1. BaPtPdIn2 (P4/nmm), (100)-oriented surface, 9.5 Å thin film: PET-MAD-S 1.6 (machine-learned potential) (remark: doubtful: the cells may differ in a second way, such as a distortion that only some of them made, so their differences needn't come from the stated change) surface energy 0.78 J/m²
2. La3Ir3Ga2 (Cmcm), (110)-oriented surface, 7.8 Å thin film: r2SCAN meta-GGA density of states within about 0.2 eV of the Fermi level 0.619 states/eV per atom
3. Sr4HgPb2 (R-3m): r2SCAN meta-GGA volume 37.7 Å³ per atom
4. Hf4S5Se2Te (Cm), neutral missing Hf atom (VHf) (next to 3 S, 1 Se and 2 Te), simulation box of 24 atoms: rVV10 (remark: doubtful: the average over energy may be far from the value at the Fermi level itself, and can even change the other way) density of states within about 0.4 eV of the Fermi level 0.078 states/eV per atom